monoclinic Ca₃Mg₃N₄ (space group C2); DFT-LDA (remark: doubtful); orientationally averaged electronic relative permittivity εr,∞ 7.205; directionally averaged long-wavelength refractive index 2.684
orthorhombic BaCdPt₂O₆ (space group Amm2); DFT-LDA (remark: doubtful); orientationally averaged electronic relative permittivity εr,∞ 9.798; directionally averaged long-wavelength refractive index 3.130